Calculated properties

Formula	Space group	System	Method	Remark	ΔE<sub>f</sub> [eV per atom]	measured
rhombohedral Co<sub>8</sub>NbTi<sub>3</sub>	R3m	-	MACE-MPA-0 (machine-learned potential)	-	-0.27	-
B20 RuGe	P2<sub>1</sub>3	-	PBE	-	-0.26	-
Cu4GaAsO8	I-4m2	-	PBEsol	-	-0.89	-
hexagonal ZrLa<sub>2</sub>N<sub>2</sub>S<sub>2</sub>	P-6m2	-	PBE	-	-1.40	-
CuZnCl4	P-4m2	-	PBE+D3	doubtful: it includes the strain energy of another functional's geometry	-0.90	-
trigonal Al<sub>3</sub>PAsSb	P3m1	-	PET-OMat-S (machine-learned potential)	-	-0.36	-
rhombohedral Al<sub>5</sub>InN<sub>6</sub>	R32	-	MACE-MPA-0+D3(BJ) (machine-learned potential)	-	-1.12	-
tetragonal TiHf<sub>3</sub>CN<sub>3</sub>	I4mm	-	LDA	doubtful: it includes the strain energy of another functional's geometry	-1.88	-
orthorhombic V<sub>2</sub>O<sub>5</sub>	Cmmm	-	PBEsol	-	-2.19	V2O5 (Pmmn): formation enthalpy = -1556 kJ/mol, or -2.3033 eV/atom (298 K)
Sr2Fe2O5	Ima2	spins ferromagnetic	r2SCAN	doubtful: it includes the strain energy of another functional's geometry	-2.33	Sr2Fe2O5 (Ima2): formation enthalpy = -2.455 eV/atom (298 K)
monoclinic HgCd<sub>2</sub>BeS<sub>4</sub>	Pm	-	PET-OMAD-S (machine-learned potential)	-	-0.59	-
AuGaTe2	R3m	-	PW91	-	-0.21	-